First-principles data

Formula & Case & Functional & Electron affinity [eV] \\
\hline
MoS2 & sheet, two layers, turned 180°, S over S & WC & 4.20 \\